DFT results

## SiO₂/Si(001) interface at a compressive biaxial strain of 1.5%, O atom (bonded to 2 Si at 1.62 to 1.66 Å with an angle of 130°; 3.3 Å from the defect's centre; 0.8 Å into the amorphous SiO2 from the interface) at a Si dangling bond (backed by three Si) (charge 0; spin moment 1 μB; 0.9 Å into the Si from the interface) in a stack
PBEsol ΔSCF on HSE06 geometries results
remark: atoms' shifts narrowly missed their lab check; one small model of the interface; the mean of any spin-split line
ΔE_B(O 1s) referenced to the average line position inside the a-SiO₂ layer without the defect: -1.15 eV

## a-InGaZnO₄ obtained at a quenching rate of 3 K ps⁻¹, In atom (bonded to 5 O and 1 H; to 6 O without the defect; 1.96 Å from the defect) at an O vacancy with one H 4.4 Å away (charge +1; as H on metal; the missing O was bonded to 2 Ga and 1 Zn; the metals nearest to the vacant site are Ga at 1.8 Å, Ga at 2.0 Å, Zn at 2.7 Å, Zn at 2.9 Å and Zn at 3.2 Å)
r2SCAN results
remark: not checked against measurements; a learned potential made the glass; without the cell's charged background, about 0.2 eV higher per unit of positive charge; with the core hole its sign may differ
initial-state In 1s binding energy relative to the average for indium in the defect-free film: 0.44 eV
change in the atom's initial-state In 1s binding energy on introducing the defect: 0.20 eV

## hydroxylated (101) surface of α-cristobalite SiO₂, 4.9 OH nm⁻², all single silanols, reaction O-WCl4* + ZnEt2 → O-WEtCl3* + ZnEtCl (ligand swap with a co-reactant; following O-H* + WCl5 → O-WCl4* + HCl; the grafted W is bonded to one O and one OH of the surface), 1.63 nm² cell
r2SCAN+rVV10 results
product-state bond length of the newly formed W–C bond: 2.11 Å

## t-Hf₀.₅Zr₀.₅O₂:Pr (P42/nmc) with 12.5% Pr on the cation sublattice and 3.12% charge-compensating V_O on the O sublattice, stress-free, one quasi-random Hf14Zr14Pr4O62 cell
r2SCAN+rVV10 results
remark: the tetragonal cell is distorted, and is tetragonal only on average
Pr effective coordination number: 7.7
average length of bonds to Pr: 2.411 Å
Hf effective coordination number: 6.6
average length of bonds to Hf: 2.137 Å
Zr effective coordination number: 7.0
average length of bonds to Zr: 2.163 Å

## the second transition state in the aqueous cleavage of the Sc-N bond of ScF2(H2O)-NHSc(OH)2(H2O) (a cluster model of ScN) by HF2⁻, 3 further explicit waters, etchant at 1 mol/L, a path on which the metal first binds the new group; at this point: Sc-F forms
ωB97M-V/SMD//B3LYP-D4 results
Sc-N Wiberg bond order (bond to the leaving group): 0.49
IAO atomic charge at the Sc centre: 1.45 e
IAO charge on the leaving N: -1.00 e
Wiberg index for the partially formed Sc-F bond: 0.09

## InN (hexagonal, P63mc) with 6.25% Si occupancy on the In site (2.0×10²¹ cm⁻³), periodic array of neutral dopants, at the undoped r2SCAN lattice, no spin-orbit coupling
HSE06 on r2SCAN geometries results
remark: not checked against measurements
impurity potential seen by electrons 1.44 eV from E_C at a crystal momentum transfer of 0.55 Å⁻¹ (rms matrix element × V_cell): 35 eV Å³

## wurtzite zinc oxide (P6₃mc), complex of a vacancy on the zinc sublattice and sulfur substituting for oxygen, charge +1, spin 1/2, about C1 symmetry, nucleus: O with 3 Zn at 1.94 to 1.96 Å, 2.44 Å from the atom with the most spin
r2SCAN on HSE06 geometries results
quadrupolar coupling constant χ of oxygen-17: -2.81 MHz
Voronoi atomic spin population ρ: 0.273 electrons

## amorphous indium gallium zinc oxide with an atomic ratio of In:Ga:Zn = 2:1:3, Ga atom (bonded to 4 O; 3.81 Å from the defect) at interstitial H (charge -1; as a hydroxyl; nearest metals Zn at 2.5 Å, Zn at 2.6 Å, In at 2.8 Å, Ga at 3.0 Å and In at 3.2 Å)
r2SCAN results
remark: not checked against measurements; a learned potential made the glass; it may ionize in a larger cell; metals trap two of the electrons, and in HSE06 such forms are almost never as stable as charge +1; includes a lasting rearrangement of the glass; without the cell's charged background, about 0.2 eV higher per unit of positive charge; with the core hole its sign may differ
initial-state Ga 1s binding energy relative to the average for gallium in the defect-free film: 0.24 eV
change in the atom's initial-state Ga 1s binding energy on introducing the defect: 0.07 eV

## SiH₂I₂* dissociation to SiH₂I* + I* on the (112) face of Si-terminated tetragonal MoSi₂ carrying 9.7 CO per nm², 1.24 nm² cell
r2SCAN+rVV10//rev-vdW-DF2 results
remark: the same calculation in rev-vdW-DF2 missed its lab check on clean surfaces' barriers; the surface itself rearranges; the layer rearranges into a lower form than its reference; an adsorbed state may be short-lived; the layer has a lower arrangement that the search missed; the barrier may be too high, as the path starts above the reactants' lowest state; counts from the reactant's rearranged layer; the top may be too high, as its layer is in a higher form than the reactant's; may include a further rebuilding of the surface
activation energy from the adsorbed reactant: 2.27 eV

## non-crystalline ZrSiO₄, reaction Si-O + NH3 → Si-NH2 + H-O of one molecule with one Si-O bond, at one 1.68 Å bond picked as typical, with the attacked Si bonded to 4 O, and the leaving O to 2 Si and 1 Zr at angles of 87° and 123° to the bond
PBE0-D3(BJ) on r2SCAN+rVV10 geometries results
remark: the same calculation in r2SCAN+rVV10 missed its lab check on reaction energies; a learned potential made the glass; other bonds change too; the search is unsure in glasses with a metal
energy of reaction from the separated gas molecule and glass, negative when energetically favored: 0.98 eV

## mono-H-terminated Ge(100)-(2×1) (one H bonded to each dimer atom) following adsorption of 4.7 HCl per nm², 1.28 nm² cell
r2SCAN+rVV10 results
remark: a rebuilt layer, which a real surface needn't reach; from a provisional projection
mean Cl-Ge ICOHP for added Cl bonded to 1 Ge: -6.13 eV
ICOBI-derived mean bond order of Cl–Ge bonds formed by added Cl having 1 Ge in the first coordination shell: 0.86

## wurtzite aluminum nitride (P6₃mc), complex of lithium substituting for aluminum and lithium substituting for aluminum, charge -1, spin 1/2, about C1 symmetry, nucleus: Li with 4 N at 1.88 to 2.03 Å, part of the defect, 1.95 Å from the atom with the most spin
PBEsol on HSE06 geometries results
remark: the ground state is unsure
contact hyperfine coupling to the lithium-7 nucleus: -1.81 MHz
lithium-7 axial hyperfine parameter (A∥ − a_iso)/2: -2.32 MHz
quadrupole coupling constant χ(⁷Li): 0.37 MHz
Voronoi atomic spin population ρ: 0.049 electrons

## reaction TaHCp2* → TaH(Cp)* + (Cp)* on N-terminated ε-TaN(10-11)
r2SCAN+rVV10//rev-vdW-DF2 results
remark: the same calculation in rev-vdW-DF2 missed its lab check; an adsorbate's ring lies on the surface, and has nearly left its metal
activation energy from the adsorbed reactant: 0.63 eV

## reaction CuI* → Cu* + I* on Al-terminated θ-CuAl2(001) precovered with 6.8 I per nm², 1.46 nm² cell
r2SCAN+rVV10//rev-vdW-DF2 results
remark: the same calculation in rev-vdW-DF2 missed its lab check on clean surfaces' barriers; the surface itself rearranges; an adsorbed atom has sunk below the surface; an adsorbed state may be short-lived; the saddle has no imaginary mode on a rigid slab; the saddle is mainly another motion than the bond's breaking; a reactant or product has no intact minimum
reverse E_a relative to isolated adsorbed products: 0.36 eV

## lattice diffusion of P in Rh
r2SCAN results
remark: this method missed its lab check
E(substitutional P) − E(most stable P state there): 0.00 eV
energy difference between the substitutional P–vacancy pair on Rh sites and the most stable state of P there: 1.33 eV
relative energy of the P interstitial or interstitialcy, referenced to the most stable P state there: 1.03 eV

## SiH₄* + F* → SiH₃* + HF* on the Si-terminated HfSi(210) surface (b < c < a)
harmonic transition-state theory on optB88-vdW//rev-vdW-DF2 results
remark: the same calculation in rev-vdW-DF2 missed its lab check on barriers
log10 of the site-normalized forward rate constant in s⁻¹ at unit coverages, 200 °C: -4.8
log10 of the site-normalized forward rate constant in s⁻¹ at unit coverages, 300 °C: -1.6
log10 of the site-normalized forward rate constant in s⁻¹ at unit coverages, 400 °C: 0.7
lg(k_rev/s⁻¹) at 300 °C, site-normalised, unit coverages: 11.2

## monoclinic ZrO2(010) between TiN(001) electrodes, O vacancy (2.0 Å into the monoclinic ZrO2(010) from the electrode's outer plane; nearest its centre are Zr at 1.9 Å, Zr at 2.0 Å and Ti at 2.1 Å) in a stack
PBEsol on r2SCAN geometries results
remark: atoms' shifts narrowly missed their lab check; one small model of the interface; the stack has a lower, rebuilt form; the stack's own moments are left out
defect-induced initial-state Zr 3d core-level shift for one atom 1.9 Å from the defect center: 0.08 eV
defect-induced initial-state Zr 3d core-level shift for one atom 2.0 Å from the defect center: 0.00 eV
defect-induced initial-state Ti 2p core-level shift for one atom 2.1 Å from the defect center: -0.43 eV
defect-induced initial-state O 1s core-level shift for one atom 2.7 Å from the defect center: 0.20 eV
defect-induced initial-state N 1s core-level shift for one atom 2.8 Å from the defect center: 0.02 eV
defect-induced initial-state O 1s core-level shift for one atom 2.8 Å from the defect center: 0.14 eV

## upward diffusion of subsurface oxygen at the Al/Ni-terminated (110) facet of NiAl, the most weakly bound atom of an adsorbed layer of 5.7 O atoms/nm² (4 per cell), with the others left on the surface, from its most stable site 2.15 to 4.3 Å deep to that up to 2.15 Å deep
RPBE on rescaled rev-vdW-DF2 geometries results
remark: not checked against measurements; not the effective barrier, as the route passes a lower minimum that would trap the atom
E_TS − E_IS without zero-point energy: 0.25 eV

## monoclinic zirconia, complex of hafnium substituting for zirconium and germanium substituting for zirconium, charge -1, spin 1/2, about C1 symmetry, nucleus: Ge with 3 O at 1.84 to 1.87 Å, part of the defect and with the most spin
PBEsol on HSE06 geometries results
remark: this charge is never the stable one; the isotropic part lacks core polarization
⁷³Ge Fermi contact hyperfine interaction: -950 MHz
⁷³Ge anisotropic hf coupling A_aniso (A∥ = A_iso + 2A_aniso): -12.9 MHz

## wurtzite gallium nitride (P6₃mc), complex of phosphorus substituting for nitrogen and phosphorus substituting for nitrogen, charge +1, spin 1/2, about Cs symmetry, nucleus: Ga with 3 N at 1.92 Å and 1 P at 2.29 Å, 2.29 Å from the atom with the most spin, mean of 2 alike
PBEsol on HSE06 geometries results
remark: this charge is never the stable one
⁶⁹Ga quadrupole coupling constant: 22.8 MHz
Voronoi atomic spin population ρ: 0.050 electrons

## zircon-type hafnium silicate, zinc substituting for hafnium, net spin 1 μB at charge -1 and 0 μB at charge -2
HISS + one-dimensional multiphonon theory with HSE06 coupling results
remark: one charge is never the lowest (negative U); the carrier changes its orbital on the way; from an extrapolated curve; other routes probably dominate; such values missed their lab check badly, and real capture can be far faster
direct nonradiative multiphonon hole capture cross section at T = 300 K, initial charge state -2: 3e-15 cm²

## otherwise H-terminated Si(110), reaction SiH2Cl2(g) → SiHCl2* + H* (dissociative adsorption) at two top atoms that face each other across a trough (bare Si and bare Si), 1.25 nm² cell
transition-state theory on RPBE//r2SCAN+rVV10 results
remark: r2SCAN+rVV10 missed its lab check on barriers; a barrierless path may exist
common logarithm of the barrier-crossing frequency per free site, in s⁻¹, from the gas at 1 Torr and 400 °C: -1.7
common logarithm of the barrier-crossing frequency per free site, in s⁻¹, from the gas at 1 Torr and 600 °C: -0.8
common logarithm of the barrier-crossing frequency per free site, in s⁻¹, from the gas at 1 Torr and 800 °C: -0.2
common logarithm of the barrier-crossing frequency per free site, in s⁻¹, from the gas at 1 Torr and 1000 °C: 0.2

## diamond (carbon), substitutional yttrium, net spin 0 μB at charge +1 and 1 μB at charge 0
HISS results
remark: the spin is unsure; may be a broken-symmetry spin state; such values missed their lab check
Franck–Condon relaxation energy in charge state +1 after a vertical transition from charge state 0: 0.12 eV
HR factor, q = +1, starting at the q = 0 geometry: 1.2
effective harmonic phonon energy of the q = +1 potential energy curve in the +1/0 configuration coordinate diagram: 97 meV
Franck–Condon relaxation energy in charge state 0 after a vertical transition from charge state +1: 0.13 eV
HR factor, q = 0, starting at the q = +1 geometry: 1.3
effective harmonic phonon energy of the q = 0 potential energy curve in the +1/0 configuration coordinate diagram: 104 meV

## Hf₀.₅Zr₀.₅O₂ with the antipolar Pbca structure, clamped to the polar phase's (101) plane at -1% biaxial strain, in its own lowest orientation, one quasi-random Hf16Zr16O64 cell
r2SCAN results
remark: not checked against measurements
min(a_pc, b_pc, c_pc): 5.000 Å
b_pc (a_pc ≤ b_pc ≤ c_pc): 5.072 Å
longest pseudocubic lattice parameter: 5.244 Å